DFT results

DFT-r2SCAN run on InIr2B2 [#139] finished: partial DOS of Ir 5d states at E_F per eV and Ir atom = 0.57, partial DOS of In 5s states at E_F per eV and In atom = 0.016, partial DOS of In 5p states at E_F per eV and In atom = 0.16, partial DOS of B 2p states at E_F per eV and B atom = 0.14
DFT-r2SCAN run on Hf3Ir2Ga3 [P-62m] finished: partial DOS of Hf 5d states at E_F per eV and Hf atom = 0.38, partial DOS of Ir 5d states at E_F per eV and Ir atom = 0.36, partial DOS of Ga 4s states at E_F per eV and Ga atom = 0.036, partial DOS of Ga 4p states at E_F per eV and Ga atom = 0.20
DFT-r2SCAN run on Cr4MoNb [#216] finished: partial DOS of Nb 4d states at E_F per eV and Nb atom = 1.09, partial DOS of Mo 4d states at E_F per eV and Mo atom = 1.18, partial DOS of Cr 3d states at E_F per eV and Cr atom = 1.04
DFT-r2SCAN run on Ga2ZnCuBa [#119] finished: partial DOS of Ba 5d states at E_F per eV and Ba atom = 0.80, partial DOS of Cu 3d states at E_F per eV and Cu atom = 0.14, partial DOS of Zn 3d states at E_F per eV and Zn atom = 0.016, partial DOS of Ga 4s states at E_F per eV and Ga atom = 0.053, partial DOS of Ga 4p states at E_F per eV and Ga atom = 0.83
DFT-r2SCAN run on Pt6Sc5Y [#65] finished: partial DOS of Y 4d states at E_F per eV and Y atom = 0.49, partial DOS of Sc 3d states at E_F per eV and Sc atom = 0.54, partial DOS of Pt 5d states at E_F per eV and Pt atom = 0.23
DFT-r2SCAN run on V3W3Cr2 [Immm] finished: partial DOS of V 3d states at E_F per eV and V atom = 0.64, partial DOS of W 5d states at E_F per eV and W atom = 0.29, partial DOS of Cr 3d states at E_F per eV and Cr atom = 0.49
DFT-r2SCAN run on BaAu8Zn4 [I4/mmm] finished: partial DOS of Ba 5d states at E_F per eV and Ba atom = 0.44, partial DOS of Au 5d states at E_F per eV and Au atom = 0.066, partial DOS of Zn 3d states at E_F per eV and Zn atom = 0.007
DFT-r2SCAN run on Ni3Fe [#47] finished: partial DOS of Fe 3d states at E_F per eV and Fe atom = 0.46, partial DOS of Ni 3d states at E_F per eV and Ni atom = 0.71